DFT results

Compound; Symmetry; Functional; Result
MgFeP; Pnma; r2SCAN; "modulus of rigidity (G) 65.4 GPa; Young's modulus 159 GPa; Poisson's coefficient ν 0.21; density 4.31 g/cm3; bulk modulus 91.7 GPa; A_U 0.13"
Ti2NiGa; P4/mmm; r2SCAN; μ_Ni 0.23 Bohr magnetons
CaLa2In; P4/mmm; r2SCAN; "size of the La NMR quadrupolar coupling C_Q 61.2 MHz; max. NQR freq. (La) 13.1 MHz; principal component of the electric field gradient at the indium site -1.39 ×10²¹ V/m²; η_Q(In) 0.00; size of the In NMR quadrupolar coupling C_Q 26.0 MHz; max. NQR freq. (In) 4.33 MHz"
Tl3Ca2US6; C2/m; r2SCAN+rVV10; "mean Tl Bader volume 29.6 Å3; mean Ca Bader volume 13.4 Å3; mean U Bader volume 18.3 Å3; mean S Bader volume 29.7 Å3"